Computed values

crystal & case & theory & remark & Ca segregation energy relative to the film centre, negative when favourable [eV per Ca] \\
\hline
a free-standing (101) film of 6 cation layers cut from tetragonal (P42/nmc) Hf0.5Zr0.5O2 & indexed on a 3.6 × 3.6 × 5.2 Å cell, Hf and Zr in alternate planes, bare, doped with 1 Ca for Hf and 1 O vacancy per 45 Å² cell, dopants in the outermost cation layer & PBEsol on r2SCAN+rVV10 geometries & the same calculation in r2SCAN+rVV10 missed its lab check; the doped film is only metastable; the doped film is only metastable with the dopants in the middle; includes a rearrangement of a face with the dopants in the middle & -1.347 \\
anatase TiO$_2$ (101) (bulk I41/amd, free-standing slab, 6 cation layers) & dopants in the second cation layer: 1 Ca for Ti and 1 O vacancy in a bare 2×1 cell of 39 Å² & r2SCAN on r2SCAN+rVV10 geometries & the same calculation in r2SCAN+rVV10 missed its lab check & -0.052 \\
substrate-free HfO$_2$ film with a thickness of 6 cation layers, cut parallel to the (100) plane of the polar Pca21 crystal & polar axis ∥ c, uncapped, 1×2 cell, Hf-site Ca doping in the first subsurface cation plane, 1 Ca and 1 O vacancy per 51 Å² & PBEsol on r2SCAN+rVV10 geometries & the same calculation in r2SCAN+rVV10 missed its lab check; includes a move of the O vacancy to the surface; the doped film is only metastable with the dopants in the middle; includes a rearrangement of a face with the dopants in the middle & -0.726 \\